compound; system; functional; remark; result
S substituting for Cu at the metastable form of the coincidence interface of Al-terminated θ-CuAl2(001) with Ta-terminated WC-type TaN(0001); most stable site, one solute atom per 1.08 nm², matched at 3:15 surface cells, rotated by 15°, TaN strained by 0.1% and -3.7%; r2SCAN; "an idealized interface, with no sites tried inside the TaN; the clean interface may be only metastable"; "shortest S-Cu distance from the solute 2.36 angstrom; shortest S-Ta distance from the solute 2.47 angstrom; shortest S-Al distance from the solute 2.79 angstrom; volume of the Voronoi polyhedron around the S solute 15.8 Å^3"
solute S at the Σ9 (111)/(1̄1̄5) asymmetric grain boundary ([11̄0] tilt axis) in fcc copper; most stable site, one solute atom per 1.00 nm²; r2SCAN; -; "shortest S-Cu distance from the solute 2.37 angstrom; S solute charge from Bader analysis -0.77 e; volume of the Voronoi polyhedron around the S solute 11.8 Å^3"
S on Al sites at the (211) twin boundary in θ-CuAl₂; most stable site, one solute atom per 0.74 nm²; r2SCAN; -; "shortest S-Cu distance from the solute 2.34 angstrom; shortest S-Al distance from the solute 2.37 angstrom; volume of the Voronoi polyhedron around the S solute 16.0 Å^3"
S at the coincidence interface of Cu(111) with two sheets of graphene; most stable site, one solute atom per 0.66 nm², matched at 12:13 surface cells, rotated by 16.1°, graphene strained by -1.5% and -1.5%; r²SCAN+rVV10; an idealized interface, with no sites tried inside the graphene; "shortest S-Cu distance from the solute 2.51 angstrom; shortest S-C distance from the solute 3.20 angstrom; S solute charge from Bader analysis -0.77 e; volume of the Voronoi polyhedron around the S solute 14.8 Å^3"